Simulation summary

compound  case  theory  remark  ²⁹Si isotropic hyperfine coupling constant [MHz]  ²⁹Si anisotropic HFCC A_aniso (A∥ = A_iso + 2A_aniso) [MHz]
4H-SiC  Be_Si-Be_Si associate, 4H polytype, charge -1, spin 1/2, on the hexagonal site of Si and the hexagonal site of Si, about C1 symmetry, nucleus: Si with 4 C at 1.87 to 1.89 Å, 1.87 Å from the atom with the most spin  PBEsol on HSE06 geometries  the isotropic part lacks core polarization  12.9  0.16